La₈Co₃Rh (No. 8)
functional: r2SCAN
electrons per atom (filled shells, La 5d): 2.2
band centre from the Fermi level (filled shells, La 5d): -1.68 eV
electrons per atom (filled shells, La 4f): 0.2
band centre from the Fermi level (filled shells, La 4f): -1.64 eV
electrons per atom (filled shells, Co 3d): 7.9
band centre from the Fermi level (filled shells, Co 3d): -1.96 eV

Cs₃K₂CeF₉ (No. 164)
functional: r2SCAN
electrons per atom (filled shells, Cs 5p): 5.9
band centre from the valence band top (filled shells, Cs 5p): -5.65 eV
electrons per atom (filled shells, K 3p): 6.0
band centre from the valence band top (filled shells, K 3p): -9.80 eV
electrons per atom (filled shells, Ce 5d): 1.2
band centre from the valence band top (filled shells, Ce 5d): -3.51 eV

AgCoCr₄Se₈ (No. 216)
functional: r2SCAN
electrons per atom (filled shells, Ag 4d): 9.7
band centre from the Fermi level (filled shells, Ag 4d): -3.77 eV
electrons per atom (filled shells, Co 3d): 7.5
band centre from the Fermi level (filled shells, Co 3d): -2.58 eV
electrons per atom (filled shells, Cr 3d): 4.7
band centre from the Fermi level (filled shells, Cr 3d): -1.96 eV

Sc₅Ni₂As (No. 140)
functional: r2SCAN
electrons per atom (filled shells, Sc 3d): 1.9
band centre from the Fermi level (filled shells, Sc 3d): -1.71 eV
electrons per atom (filled shells, Ni 3d): 8.9
band centre from the Fermi level (filled shells, Ni 3d): -2.22 eV
electrons per atom (filled shells, As 4s): 1.6
band centre from the Fermi level (filled shells, As 4s): -11.52 eV

C₁₂H₁₂N₄O₂S (No. 2)
functional: r2SCAN+rVV10
electrons per atom (filled shells, N 2p): 3.2
band centre from the valence band top (filled shells, N 2p): -4.47 eV
electrons per atom (filled shells, S 3p): 3.8
band centre from the valence band top (filled shells, S 3p): -2.43 eV

SrAuGa (No. 44)
functional: r2SCAN
electrons per atom (filled shells, Au 5d): 9.7
band centre from the Fermi level (filled shells, Au 5d): -4.62 eV
electrons per atom (filled shells, Ga 4s): 1.5
band centre from the Fermi level (filled shells, Ga 4s): -5.99 eV
electrons per atom (filled shells, Ga 4p): 2.7
band centre from the Fermi level (filled shells, Ga 4p): -2.05 eV

Co5V2O8(OH)4 (C2/m)
functional: r2SCAN+U
electrons per atom (filled shells, Co 3d): 7.2
band centre from the valence band top (filled shells, Co 3d): -2.54 eV
electrons per atom (filled shells, V 3d): 2.9
band centre from the valence band top (filled shells, V 3d): -4.00 eV
electrons per atom (filled shells, O 2p): 5.0
band centre from the valence band top (filled shells, O 2p): -3.54 eV

CaYNi8C2 (P6/mmm)
functional: r2SCAN
electrons per atom (filled shells, Y 4d): 2.2
band centre from the Fermi level (filled shells, Y 4d): -2.62 eV
electrons per atom (filled shells, Ni 3d): 8.8
band centre from the Fermi level (filled shells, Ni 3d): -2.16 eV
electrons per atom (filled shells, C 2p): 3.6
band centre from the Fermi level (filled shells, C 2p): -5.66 eV

ScFe2P2 (I4/mmm)
functional: r2SCAN
electrons per atom (filled shells, Sc 3d): 2.0
band centre from the Fermi level (filled shells, Sc 3d): -2.84 eV
electrons per atom (filled shells, Fe 3d): 7.1
band centre from the Fermi level (filled shells, Fe 3d): -2.18 eV
electrons per atom (filled shells, P 3p): 3.6
band centre from the Fermi level (filled shells, P 3p): -5.48 eV

Y₂IrSi₂ (No. 127)
functional: r2SCAN
electrons per atom (filled shells, Y 4d): 2.2
band centre from the Fermi level (filled shells, Y 4d): -2.33 eV
electrons per atom (filled shells, Ir 5d): 8.0
band centre from the Fermi level (filled shells, Ir 5d): -2.67 eV
electrons per atom (filled shells, Si 3p): 2.9
band centre from the Fermi level (filled shells, Si 3p): -3.05 eV

OsSbS (No. 14)
functional: r2SCAN
electrons per atom (filled shells, S 3p): 4.3
band centre from the valence band top (filled shells, S 3p): -5.01 eV

Mg₆PdIn (No. 123)
functional: r2SCAN
electrons per atom (filled shells, Pd 4d): 9.7
band centre from the Fermi level (filled shells, Pd 4d): -3.15 eV
electrons per atom (filled shells, In 5s): 1.7
band centre from the Fermi level (filled shells, In 5s): -5.60 eV
electrons per atom (filled shells, In 5p): 3.6
band centre from the Fermi level (filled shells, In 5p): -2.53 eV

BiGaIr₂S₆ (No. 11)
functional: r2SCAN
electrons per atom (filled shells, Bi 6s): 1.9
band centre from the valence band top (filled shells, Bi 6s): -10.85 eV
electrons per atom (filled shells, Bi 6p): 2.2
electrons per atom (filled shells, Ga 4s): 1.0
band centre from the valence band top (filled shells, Ga 4s): -7.72 eV
electrons per atom (filled shells, Ga 4p): 1.6

LaPt₄In₄ (No. 194)
functional: r2SCAN
electrons per atom (filled shells, La 5d): 2.2
band centre from the Fermi level (filled shells, La 5d): -2.82 eV
electrons per atom (filled shells, La 4f): 0.2
band centre from the Fermi level (filled shells, La 4f): -2.47 eV
electrons per atom (filled shells, Pt 5d): 9.0
band centre from the Fermi level (filled shells, Pt 5d): -3.29 eV

Ta₃C₂ (No. 167)
functional: r2SCAN
electrons per atom (filled shells, Ta 5d): 3.8
band centre from the Fermi level (filled shells, Ta 5d): -3.61 eV
electrons per atom (filled shells, C 2p): 3.3
band centre from the Fermi level (filled shells, C 2p): -4.86 eV

C₁₈H₁₅N₃O (No. 4)
functional: r2SCAN+rVV10
electrons per atom (filled shells, C 2p): 2.8
band centre from the valence band top (filled shells, C 2p): -5.11 eV
electrons per atom (filled shells, H 1s): 0.7
band centre from the valence band top (filled shells, H 1s): -6.05 eV
electrons per atom (filled shells, O 2p): 4.1
band centre from the valence band top (filled shells, O 2p): -4.84 eV